Simulation summary

SeO2 (P42/mbc) by r2SCAN+rVV10 → highest zone-centre vibrational wavenumber excluding the longitudinal-optical (LO) shift 937 cm⁻¹, position of the strongest Raman peak between 120 and 400 cm⁻¹ 248 cm⁻¹, differential Raman cross-section per unit volume of the most intense peak between 120 and 400 cm⁻¹ 526.8 10⁻⁹ per cm and steradian, fraction of the full spectrum's integrated Raman intensity due to the strongest line from 120 to 400 cm⁻¹ 17 %, total Raman dS/dΩ (non-LO modes, 120–400 cm⁻¹) 1275.2 10⁻⁹ per cm and steradian
Ca₅As₃ (P6₃/mcm) by r2SCAN → highest zone-centre vibrational wavenumber excluding the longitudinal-optical (LO) shift 268 cm⁻¹, lowest optic-mode frequency ω_opt,min -23 cm⁻¹
Sr₂AuGe₃ (Fmmm) by r2SCAN → highest zone-centre vibrational wavenumber excluding the longitudinal-optical (LO) shift 256 cm⁻¹, bulk modulus from hydrostatic compression 55 GPa
NaAg4Ga2 (P42/mnm) by r2SCAN → highest zone-centre vibrational wavenumber excluding the longitudinal-optical (LO) shift 188 cm⁻¹, lowest optic-mode frequency ω_opt,min 54 cm⁻¹, vibrational frequency of sodium moving in phase with its own copies 129.5 cm⁻¹
MgTaOs₂ (Fm3̄m) by r2SCAN → highest zone-centre vibrational wavenumber excluding the longitudinal-optical (LO) shift 345 cm⁻¹, lowest optic-mode frequency ω_opt,min 137 cm⁻¹, RMS phonon frequency 200 cm⁻¹
SrFeTeO₆ (C2) by r2SCAN → highest zone-centre vibrational wavenumber excluding the longitudinal-optical (LO) shift 718 cm⁻¹, strength of the most intense infrared absorption line normalised to the summed strength of all lines 21 %, integrated molar absorption coefficient of the strongest IR line 1465 km/mol per formula unit, total IR intensity per unit volume 56.13 km/mol per Å³
SrCd₂In (Amm2) by r2SCAN → highest zone-centre vibrational wavenumber excluding the longitudinal-optical (LO) shift 142 cm⁻¹, lowest optic-mode frequency ω_opt,min 47 cm⁻¹, vibrational frequency of strontium moving in phase with its own copies 99.3 cm⁻¹
CaCu₄In (F4̄3m) by r2SCAN → highest zone-centre vibrational wavenumber excluding the longitudinal-optical (LO) shift 249 cm⁻¹, lowest optic-mode frequency ω_opt,min 105 cm⁻¹, vibrational frequency of calcium moving in phase with its own copies 210.8 cm⁻¹
Rb₃FeO₃ (C2/m) by r2SCAN+U → highest zone-centre vibrational wavenumber excluding the longitudinal-optical (LO) shift 633 cm⁻¹
yttrium oxyselenide (I4/mmm) by r2SCAN+rVV10 → highest zone-centre vibrational wavenumber excluding the longitudinal-optical (LO) shift 559 cm⁻¹, position of the strongest Raman peak between 120 and 400 cm⁻¹ 369 cm⁻¹, differential Raman cross-section per unit volume of the most intense peak between 120 and 400 cm⁻¹ 126.0 10⁻⁹ per cm and steradian, fraction of the full spectrum's integrated Raman intensity due to the strongest line from 120 to 400 cm⁻¹ 47 %, total Raman dS/dΩ (non-LO modes, 120–400 cm⁻¹) 163.1 10⁻⁹ per cm and steradian
TiVC₂ (R3̄m) by r2SCAN → highest zone-centre vibrational wavenumber excluding the longitudinal-optical (LO) shift 747 cm⁻¹
cristobalite-like boron phosphate by r2SCAN → highest zone-centre vibrational wavenumber excluding the longitudinal-optical (LO) shift 1129 cm⁻¹, position of the strongest Raman peak between 120 and 400 cm⁻¹ 239 cm⁻¹, differential Raman cross-section per unit volume of the most intense peak between 120 and 400 cm⁻¹ 10.1 10⁻⁹ per cm and steradian, fraction of the full spectrum's integrated Raman intensity due to the strongest line from 120 to 400 cm⁻¹ 10 %, total Raman dS/dΩ (non-LO modes, 120–400 cm⁻¹) 10.1 10⁻⁹ per cm and steradian
CaRhSi₂ (Cmcm) by r2SCAN → highest zone-centre vibrational wavenumber excluding the longitudinal-optical (LO) shift 430 cm⁻¹, lowest optic-mode frequency ω_opt,min 32 cm⁻¹, RMS phonon frequency 238.4 cm⁻¹
rubidium hexafluoroantimonate (R3̄) by r2SCAN+rVV10 → highest zone-centre vibrational wavenumber excluding the longitudinal-optical (LO) shift 641 cm⁻¹, position of the strongest Raman peak between 120 and 400 cm⁻¹ 287 cm⁻¹, differential Raman cross-section per unit volume of the most intense peak between 120 and 400 cm⁻¹ 16.4 10⁻⁹ per cm and steradian, fraction of the full spectrum's integrated Raman intensity due to the strongest line from 120 to 400 cm⁻¹ 16 %, total Raman dS/dΩ (non-LO modes, 120–400 cm⁻¹) 27.0 10⁻⁹ per cm and steradian
TiV₂C₂ (Immm) by r2SCAN → highest zone-centre vibrational wavenumber excluding the longitudinal-optical (LO) shift 694 cm⁻¹, lowest optic-mode frequency ω_opt,min 222 cm⁻¹, RMS phonon frequency 465 cm⁻¹
corundum-type Mg₄Nb₂O₉ by r2SCAN → highest zone-centre vibrational wavenumber excluding the longitudinal-optical (LO) shift 807 cm⁻¹, position of the strongest Raman peak between 700 and 1400 cm⁻¹ 807 cm⁻¹, differential Raman cross-section per unit volume of the most intense peak between 700 and 1400 cm⁻¹ 190.6 10⁻⁹ per cm and steradian, fraction of the full spectrum's integrated Raman intensity due to the strongest line from 700 to 1400 cm⁻¹ 39 %, total Raman dS/dΩ (non-LO modes, 700–1400 cm⁻¹) 190.6 10⁻⁹ per cm and steradian
Li2SrAl2Ge2 (R-3m) by r2SCAN → highest zone-centre vibrational wavenumber excluding the longitudinal-optical (LO) shift 410 cm⁻¹, lowest optic-mode frequency ω_opt,min 108 cm⁻¹, vibrational frequency of strontium moving in phase with its own copies 101.6 cm⁻¹
Ba₃Hf₂O₇ (I4/mmm) by r2SCAN → highest zone-centre vibrational wavenumber excluding the longitudinal-optical (LO) shift 673 cm⁻¹, differential Raman cross-section per unit volume of the most intense peak between 120 and 400 cm⁻¹ 24.6 10⁻⁹ per cm and steradian, fraction of the full spectrum's integrated Raman intensity due to the strongest line from 120 to 400 cm⁻¹ 24 %, total Raman dS/dΩ (non-LO modes, 120–400 cm⁻¹) 56.2 10⁻⁹ per cm and steradian
ErAsTe (Pnma) by rev-vdW-DF2 → highest zone-centre vibrational wavenumber excluding the longitudinal-optical (LO) shift 222 cm⁻¹
IOF3 (P212121) by r2SCAN+D4 → highest zone-centre vibrational wavenumber excluding the longitudinal-optical (LO) shift 835 cm⁻¹, fraction of the total integrated Raman intensity in the strongest peak 19 %
LaAsTe (Pnma) by rev-vdW-DF2 → highest zone-centre vibrational wavenumber excluding the longitudinal-optical (LO) shift 208 cm⁻¹
CoAs2O6 (P-31m) by r2SCAN → highest zone-centre vibrational wavenumber excluding the longitudinal-optical (LO) shift 732 cm⁻¹, strength of the most intense infrared absorption line normalised to the summed strength of all lines 44 %, integrated molar absorption coefficient of the strongest IR line 2689 km/mol per formula unit, total IR intensity per unit volume 68.62 km/mol per Å³, strongest IR peak wavenumber 548 cm⁻¹
Li₂NiTi₄O₄(PO₄)₄ (P1̄) by r2SCAN+U → highest zone-centre vibrational wavenumber excluding the longitudinal-optical (LO) shift 1139 cm⁻¹
Y₃VO₆ (R3̄) by r2SCAN → highest zone-centre vibrational wavenumber excluding the longitudinal-optical (LO) shift 632 cm⁻¹, strength of the most intense infrared absorption line normalised to the summed strength of all lines 21 %, integrated molar absorption coefficient of the strongest IR line 1876 km/mol per formula unit, total IR intensity per unit volume 65.11 km/mol per Å³